Computed values

| Crystal | Symmetry | Case | Method | E$_{surf}$ [J/m²] |
|---|---|---|---|---|
| AlCr$_{2}$Se$_{4}$ | Fd-3m, cubic | (111) face, terminated by a half layer of Cr, with Al beneath | r²SCAN | 0.57 |
| ZrRh$_{3}$B | Pm-3m, cubic | (110) face, terminated by a half layer of Rh, with ZrRhB beneath | r²SCAN | 2.30 |
| BaTa$_{2}$O$_{6}$ | Pbam, orthorhombic | (100) face, O-terminated, with O and O beneath | r²SCAN | 0.88 |
| Hg5Te4Se | R3m | (11-20) surface, ending in Hg5Te4Se over Hg5Te4Se | r²SCAN+rVV10 | 0.25 |
| Cu12Sb3AsS16 | Amm2 | (010) surface, ending in half a plane of Cu8S8 over Cu4Sb3AsS8 | r²SCAN | 0.30 |
| Co$_{7}$Ga | Fm-3m, cubic | (110) face, terminated by a half layer of Co, with Co$_{3}$Ga beneath | r²SCAN | 2.41 |
| Rb$_{8}$ZrMo$_{6}$O$_{24}$ | C2/m, monoclinic | (110) face, O-terminated, with Rb and 2 O beneath | r²SCAN | 0.26 |
| D019 MoRh$_{3}$ | - | (10-10) face, terminated by 2 Rh, with MoRh beneath | r²SCAN | 2.60 |
| YCoGe2 | Cmcm | (010) surface, ending in Ge over Y | r²SCAN | 1.39 |
| Rb$_{2}$AgVS$_{4}$ | Fddd, orthorhombic | (011) face, Rb-terminated, with S beneath | r²SCAN+rVV10 | 0.24 |
| FeIr$_{3}$ | I4/mmm, tetragonal | (112) face, FeIr$_{3}$-terminated, with FeIr$_{3}$ beneath | r²SCAN | 2.38 |
| Hf | P6$_{3}$/mmc, hexagonal | (10-10) face, terminated by a half layer of Hf, with Hf beneath | r²SCAN | 1.98 |
| KVP$_{2}$S$_{7}$ | C2, monoclinic | (001) face, terminated by a half layer of K, with S beneath | r²SCAN | 0.11 |
| Li2(BH4)(NH2) | R-3 | (11-20) surface, ending in H over 2 H and Li | r²SCAN | 0.19 |
| LiEuSb | Pnma, orthorhombic | (100) face, terminated by a half layer of Eu, with Li, Sb, Sb, Li, 2 Eu and Li beneath | r²SCAN+rVV10 | 0.89 |
| CaRh$_{2}$B$_{2}$ | Fddd, orthorhombic | (010) face, B-terminated, with CaRh$_{2}$ beneath | r²SCAN | 1.84 |
| Cs$_{2}$RbFe(CN)$_{6}$ | P2$_{1}$/c, monoclinic | (10-1) face, N-terminated, with C, N and N beneath | r²SCAN | 0.21 |
| BaPd3Cu2 | P6/mmm | (10-11) surface, ending in half a plane of Pd over Cu | r²SCAN | 1.35 |
| Ca$_{3}$Ni$_{4}$In$_{4}$ | I-43m, cubic | (100) face, terminated by 2 In, with 2 Ni beneath | r²SCAN | 1.18 |
| Li4SeO5 | C2/c | (100) surface, ending in Li over O and Li | r²SCAN | 0.76 |
| Rb$_{2}$PdC$_{2}$ | P-3m1, trigonal | (10-10) face, Rb-terminated, with PdC$_{2}$ beneath | r²SCAN | 0.24 |
| Ca$_{2}$SnGe$_{2}$ | P4/mbm, tetragonal | (100) face, Ca-terminated, with Ge beneath | r²SCAN | 0.75 |
| Sc$_{2}$(SeO$_{3}$)(SeO$_{4}$)(TeO$_{3}$) | P2$_{1}$/c, monoclinic | (100) face, terminated by a half layer of O, with a half layer of O and Te beneath | r²SCAN | 0.37 |
| SrRhTeO$_{6}$ | P312, trigonal | (0001) face, terminated by a half layer of Sr, with 3 O beneath | r²SCAN | 0.89 |
| KBaAsO$_{4}$ | Pnma, orthorhombic | (001) face, Ba-terminated, with 2 O beneath | r²SCAN | 0.58 |
| YCrS$_{3}$ | Pnma, orthorhombic | (121) face, terminated by 3 S, with S beneath | r²SCAN | 0.80 |
| TaSe$_{5}$ | Cmcm, orthorhombic | (010) face, terminated by 2 Se, with Se beneath | r²SCAN+rVV10 | 0.15 |
| Ti$_{6}$O$_{2}$N | P-31m, trigonal | (10-10) face, Ti$_{2}$O-terminated, with Ti$_{2}$N beneath | r²SCAN | 2.12 |
| Ca$_{2}$ZrSi$_{4}$O$_{12}$ | P2$_{1}$/m, monoclinic | (100) face, Ca-terminated, with 4 O, 4 Si, 2 O, O, O, 4 O and Ca$_{2}$Zr$_{2}$ beneath | r²SCAN | 1.05 |
| C15 CaNi2 | Fd-3m | (100) surface, ending in half a plane of Ca over 2 Ni | r²SCAN | 1.28 |
| SmZn$_{2}$Al$_{2}$ | I4/mmm, tetragonal | (001) face, terminated by a half layer of Sm, with Zn beneath | r²SCAN | 1.70 |
| beta-MgSO$_{4}$ | - | (110) face, O-terminated, with O beneath | r²SCAN | 0.64 |